[ωB97M-V/SMD//B3LYP-D4] second transition state in the aqueous cleavage of the Si-H bond of SiH(GeH3)(OH)-H (a cluster model of SiGe) by HF, 3 further explicit waters, etchant at 1 mol/L, associative path; at this point: Si-H breaks and H transfer: Wiberg bond order between the central Si and the leaving H = 0.38, IAO charge on the central Si atom = 1.18 e, partial charge on the leaving hydrogen from intrinsic atomic orbital analysis = -0.27 e
[ωB97M-V/SMD//B3LYP-D4] the second transition state in the aqueous cleavage of the Si-H bond of Si(OSiH3)(SiH3)2-H (a cluster model of silicon's native oxide) by NH2O⁻, 3 further explicit waters, etchant at 1 mol/L, associative path; at this point: Si-H breaks and H transfer: Wiberg bond order between the central Si and the leaving H = 0.11, IAO charge on the central Si atom = 1.00 e, partial charge on the leaving hydrogen from intrinsic atomic orbital analysis = -0.28 e
[ωB97M-V/SMD//B3LYP-D4] third transition state in the aqueous oxidation of the Si-H bond of Si(SiH3)(CH3)(OH)-H (a cluster model of silicon with carbon) by peracetic acid, 3 further explicit waters, etchant at 1 mol/L, multistep oxidation; at this point: H-O forms, Si-H breaks, O-O breaks and H transfer: Wiberg bond order between the central Si and the leaving H = 0.59, IAO charge on the central Si atom = 1.13 e, partial charge on the leaving hydrogen from intrinsic atomic orbital analysis = -0.19 e
[ωB97M-V/SMD//B3LYP-D4] first transition state in the aqueous oxidation of the Si-H bond of Si(OSiH3)(SiH3)2-H (a cluster model of silicon's native oxide) by peracetic acid with HF, 3 further explicit waters, etchant at 1 mol/L, its parts already together, multistep oxidation; at this point: Si-O forms and 3 H transfers: Wiberg bond order between the central Si and the leaving H = 0.79, IAO charge on the central Si atom = 0.69 e, partial charge on the leaving hydrogen from intrinsic atomic orbital analysis = -0.24 e, forming-bond Si–O Wiberg index = 0.24